DFT results

| Crystal | Symmetry | Method | Result |
|---|---|---|---|
| monoclinic C₂₀H₁₆F₂Ge | #9 | r²SCAN+rVV10 | field gradient Vzz (Ge) 5.97 ×10²¹ V/m²; field gradient's asymmetry (Ge) 0.13; quadrupole coupling size (Ge) 28.3 MHz; highest NQR line (Ge) 4.71 MHz |
| rhombohedral Li₃Tl₃CaI₈ (lithium thallium calcium iodide) | #166 | r²SCAN+rVV10 | field gradient Vzz (Li) -0.007 ×10²¹ V/m²; field gradient's asymmetry (Li) 0.66; quadrupole coupling size (Li) 0.0070 MHz; highest NQR line (Li) 0.0037 MHz; field gradient Vzz (Tl) -5.36 ×10²¹ V/m²; field gradient's asymmetry (Tl) 0.22 |
| rhombohedral CsTlGa₂Cl₈ (cesium thallium gallium chloride) | #148 | r²SCAN+rVV10 | field gradient Vzz (Cs) -4.90 ×10²¹ V/m²; field gradient's asymmetry (Cs) 0.00; quadrupole coupling size (Cs) 0.407 MHz; highest NQR line (Cs) 0.087 MHz; field gradient Vzz (Tl) 0.75 ×10²¹ V/m²; field gradient's asymmetry (Tl) 0.00 |
| monoclinic Rb-Mg-Cd-Sn compound Rb₄MgCdSn₂ | #12 | r2SCAN meta-GGA | field gradient Vzz (Rb) -2.39 ×10²¹ V/m²; field gradient's asymmetry (Rb) 0.40; quadrupole coupling size (Rb) 7.73 MHz; highest NQR line (Rb) 3.96 MHz; field gradient Vzz (Mg) -4.09 ×10²¹ V/m²; field gradient's asymmetry (Mg) 0.15 |
| Li2Sr3In | P-3m1 | r2SCAN meta-GGA | field gradient Vzz (In) 2.11 ×10²¹ V/m²; field gradient's asymmetry (In) 0.00; quadrupole coupling size (In) 39.4 MHz; highest NQR line (In) 6.56 MHz |
| orthorhombic YMgGaS₄ (yttrium magnesium gallium sulfide) | #74 | r2SCAN meta-GGA | field gradient Vzz (Ga) -2.17 ×10²¹ V/m²; field gradient's asymmetry (Ga) 0.75; quadrupole coupling size (Ga) 8.96 MHz; highest NQR line (Ga) 4.89 MHz |
| Mn2Si(P2O7)2 | C2/c | r²SCAN+U | field gradient Vzz (Mn) -5.69 ×10²¹ V/m²; field gradient's asymmetry (Mn) 0.08; quadrupole coupling size (Mn) 45.4 MHz; highest NQR line (Mn) 13.6 MHz; field gradient Vzz (Si) -1.12 ×10²¹ V/m²; field gradient's asymmetry (Si) 0.63 |
| C16H11NO3 | P-1 | r²SCAN+rVV10 | field gradient Vzz (N) -5.81 ×10²¹ V/m²; field gradient's asymmetry (N) 0.51; quadrupole coupling size (N) 2.87 MHz; highest NQR line (N) 2.52 MHz |
| monoclinic Cm₃Si₂S₈I | #15 | r2SCAN meta-GGA | field gradient Vzz (Si) -0.99 ×10²¹ V/m²; field gradient's asymmetry (Si) 0.32; field gradient Vzz (I) -22.5 ×10²¹ V/m²; field gradient's asymmetry (I) 0.28; quadrupole coupling size (I) 374 MHz; highest NQR line (I) 111 MHz |
| cubic Rb₂KAlH₆ (rubidium potassium aluminum hydride) | #225 | r2SCAN meta-GGA | field gradient Vzz (Rb) 0.00 ×10²¹ V/m²; field gradient Vzz (K) 0.00 ×10²¹ V/m²; field gradient Vzz (Al) 0.00 ×10²¹ V/m²; field gradient Vzz (H) 0.64 ×10²¹ V/m²; field gradient's asymmetry (H) 0.00; quadrupole coupling size (H) 0.044 MHz |
| monoclinic CsAlBP₂O₈(OH) | #14 | r2SCAN meta-GGA | field gradient Vzz (Cs) 6.27 ×10²¹ V/m²; field gradient's asymmetry (Cs) 0.62; quadrupole coupling size (Cs) 0.520 MHz; highest NQR line (Cs) 0.107 MHz; field gradient Vzz (Al) 0.66 ×10²¹ V/m²; field gradient's asymmetry (Al) 0.72 |
| monoclinic Hf-Ru-In compound Hf₄Ru₂In₅ | #10 | r2SCAN meta-GGA | field gradient Vzz (Ru) 7.99 ×10²¹ V/m²; field gradient's asymmetry (Ru) 0.47; quadrupole coupling size (Ru) 88.9 MHz; highest NQR line (Ru) 25.6 MHz |